Simulation summary

Rb<sub>2</sub>CaZnBr<sub>6</sub> (Fm-3m, cubic)
functional: DFT-PBE
mean clamped-ion dielectric constant: 3.345

CsRbO<sub>2</sub> (Imm2, orthorhombic)
functional: DFT-PBEsol
mean clamped-ion dielectric constant: 3.039
mean long-wavelength refractive index: 1.743

Lu2ScAlO6 (R3)
functional: DFT-PBEsol
mean clamped-ion dielectric constant: 4.349
mean long-wavelength refractive index: 2.085
signed birefringence (n<sub>ε</sub> − n<sub>ω</sub>): -0.072

BaCaSn2O6 (Fm-3m)
functional: DFT-PBEsol
remark: doubtful
mean clamped-ion dielectric constant: 4.523
mean long-wavelength refractive index: 2.127

rock-salt zinc monoxide
functional: PBE+D3
mean clamped-ion dielectric constant: 5.520
mean long-wavelength refractive index: 2.349
signed birefringence (n<sub>ε</sub> − n<sub>ω</sub>): 0.000
experiment: ZnO (hexagonal, P63mc): size of the birefringence 0.016 (at 589 nm); ZnO (wurtzite, P63mc): electronic permittivity 3.7 (298 K), refractive index 2.029 (one of two listed values)

Hf2ZrS4Se2 (C2/m)
functional: PBE+D3(BJ)
remark: doubtful
mean clamped-ion dielectric constant: 10.76
mean long-wavelength refractive index: 3.280

Zr<sub>2</sub>TiSnO<sub>8</sub> (I-4m2, tetragonal)
functional: DFT-PBE
mean clamped-ion dielectric constant: 5.055
mean long-wavelength refractive index: 2.248
signed birefringence (n<sub>ε</sub> − n<sub>ω</sub>): 0.176

CaMg<sub>3</sub>F<sub>8</sub> (Pm-3m, cubic)
functional: DFT-PBE
mean clamped-ion dielectric constant: 2.163
mean long-wavelength refractive index: 1.471
signed birefringence (n<sub>ε</sub> − n<sub>ω</sub>): 0.000